DFT results

When Hf2AlC MAX phase is calculated with r²SCAN, the V/N is 16.5 Å^3/atom.

When a WSi(001) slab (P4/nmm) is calculated with the study of adsorption in HSE06+D4 (starting from r²SCAN's structures), the oxygen adsorption energy E_ads at the HSE06-D4 level is -0.44 eV.

We ran r²SCANh on CaHg8Zn7O16 (C2/m) and found that its magnetic moment is 0.00 Bohr magnetons per atom.

When Hf4PdAu (P4/mmm) is calculated with r²SCAN, the calculated electronic band gap is 0.00 eV.

We ran r²SCAN on an Y7IrV8O32(100) slab (I-4) (remark: perhaps lowered by a distortion) and found that its surface energy per unit area is 1.36 J m⁻².

When neutral V(N) in Ti5N4 (I4/m) (N-rich conditions) is calculated with r²SCAN, the E_form is 3.67 eV.

When Ba7SrSn8O16 (P1) is calculated with r²SCANh, the calculated electronic band gap is 2.32 eV.

We ran the study of a defect in DD-RSH-CAM (with r²SCAN+rVV10's lattice and size correction) on Sn(i) in ordered Sn0.125Ge0.875Te (R3m) and found that its donor level below the CBM (DD-RSH-CAM) is 0.39 eV, its defect acceptor ionization energy EA − EV from DD-RSH-CAM is 0.18 eV and its deepest defect level from the nearest band edge (DD-RSH-CAM) is 0.18 eV.

We ran PBEsol on Zr3Ti2Si3 (P63/mcm) and found that its mean formation energy of a set of vacancies is 3.06 eV.

We ran r²SCAN0 on Sc8Si7O24(AsO4) (Cm) and found that its formation energy is -3.36 eV atom⁻¹.

When Ti4MoC4 (I4/m) is calculated with PBEsol, the V/N is 10.9 Å^3/atom.

When a TbDy(0001) slab (P-6m2) is calculated with r²SCAN (remark: on the Dy side of (0001), next to Dy), the DFT-r2SCAN reaction barrier for NH3 dissociation from the adsorbed molecular precursor is 0.61 eV, the ETS for NH3 dissociation in r2SCAN is -0.247 eV and the final-state energy for NH3 dissociation onto adjacent sites (r2SCAN) is -2.56 eV.